Computed values

## wurtzite GaN co-doped with Ca (8.33% of cation sites) and Zr (8.33% of cation sites), (0001) film, -2% biaxial strain, one Ga40Ca4Zr4N48 SQS, single-domain
r2SCAN+rVV10 results
remark: this method missed its lab check
effective d33 of a film clamped by its substrate, along the film normal: 2.24 pm/V

## hydroxylated β-Ga2O3(010) (5.8 terminal and 5.8 bridging OH/nm²) after adsorption of 0.7 HCl/nm², periodic surface cell, 1.37 nm² in area
rev-vdW-DF2//r2SCAN+rVV10 results
shift of the vacuum level from the unmodified surface, relative to the potential deep in the slab: 0.27 eV

## interstitial H in amorphous In-Zn-O with an In/Zn atomic ratio of 1/2, 156-atom supercell, sample 3
r2SCAN results
remark: a learned potential made the glass; not checked against measurements
all-O-site mean energy relative to the global minimum found, q = +1: 0.99 eV
spread (standard deviation) of the site energies over all O sites, charge state +1: 0.34 eV

## polar orthorhombic (Pca2_1) Hf0.5Zr0.5O2, Sn on 6.25% of cation sites, uncompensated O vacancies on 1.56% of O sites, all stresses relaxed to zero, one SQS model Hf15Zr15Sn2O63, homogeneous (not domain-wall) switching with polar and spacer layers swapped
r2SCAN+rVV10 results
mean anion travel with respect to the cation sublattice: 0.546 Å
Z* of an anion averaged over its travel: -1.96 e

## tantalum mononitride (TaN) (space group P-6m2), WC-type, uniaxial tension along [0001], other stress components relaxed
r2SCAN results
transverse strain ε⊥ orthogonal to [2-1-10] and the load under an applied tensile strain of 1%: -0.2 %
transverse strain ε⊥ orthogonal to [2-1-10] and the load under an applied tensile strain of 2.5%: -0.4 %
transverse strain ε⊥ orthogonal to [2-1-10] and the load under an applied tensile strain of 5%: -0.7 %
transverse strain ε⊥ orthogonal to [2-1-10] and the load under an applied tensile strain of 7.5%: -1.0 %
transverse strain ε⊥ orthogonal to [2-1-10] and the load under an applied tensile strain of 10%: -1.3 %
transverse strain ε⊥ orthogonal to [2-1-10] and the load under an applied tensile strain of 12.5%: -1.5 %

## Si(111), with one H on each top Si atom, etch step (*Si)3SiBr + Br(g) → (*Si)2SiBr2 + *Si• (Br• breaking the Si-Si back bond), 1.15 nm² cell
rev-vdW-DF2//r2SCAN+rVV10 results
remark: not checked against measurements; without the halogen atom's spin-orbit coupling
adsorption energy of the reactant in the initial state, negative when bound: -0.60 eV

## gaseous C2F3Cl, name: chlorotrifluoroethylene
CCSD(T)//ωB97X-D3(BJ) results
IE_v: 10.23 eV
adiabatic ionization energy (AIE): 9.76 eV
EA (adiabatic): 0.18 eV

## β-trisilicon tetranitride (space group P63/m), carbon–vacancy complex (C(Si)–V(N)), charge -2, spin 1/2, on the N site with 3 Si at a mean 1.74 Å, about C1 symmetry, nucleus: N with 2 Si at 1.62 Å, 2.71 Å from the atom with the most spin
HSE06 results
¹⁴N Fermi contact hyperfine constant: 8.66 MHz
¹⁴N dipolar HFCC A_dip (A∥ = A_iso + 2A_dip): 0.96 MHz
¹⁴N NQCC: 0.95 MHz
asymmetry parameter η: 0.12
site spin magnetisation (Voronoi-cell integration): 0.023 electrons
atomic s spin population ρs (PAW sphere): 0.003 electrons

## loss of F⁻ from ReOF2 on gas-phase electron attachment to leave neutral ReOF
B2GP-PLYP-D3(BJ)//ωB97X-D3(BJ) results
remark: not checked against measurements
thermodynamic energy threshold E_thr at 0 K: 2.14 eV

## AlCl3 adsorbed on Al-terminated Al3Ta(110)
RPBE//rev-vdW-DF2 results
remark: the same calculation in rev-vdW-DF2 missed its lab check on binding energies
G_ads (harmonic), 10 Pa, 200 °C: -0.19 eV
G_ads (harmonic), 10 Pa, 300 °C: 0.07 eV
G_ads (harmonic), 10 Pa, 400 °C: 0.31 eV

## amorphous multicomponent oxide with In, Ga and Zn cations in a mole ratio of 2:1:2, In atom (bonded to 6 O; 3.84 Å from the defect) at an O vacancy (charge 0; the missing O was bonded to 3 In; nearest metals In at 1.8 Å, In at 1.9 Å, In at 2.5 Å, In at 3.2 Å and Zn at 3.5 Å)
r2SCAN results
remark: such values missed their lab check, which had only other elements; a learned potential made the glass
indium-115 quadrupolar coupling C_Q: -296 MHz
electric field gradient asymmetry parameter: 0.74

## amorphous multicomponent oxide with In, Ga and Zn cations in a mole ratio of 3:1:2, O atom (neighbours Zn at 1.91 Å (which has 4 O), In at 2.04 Å (5 O), In at 2.11 Å (5 O)), pristine, quenched model 5
HSE06 ΔSCF on r2SCAN geometries results
remark: not checked against measurements; a learned potential made the glass
oxygen 1s core-level binding energy minus its mean value in the film without defects: -0.41 eV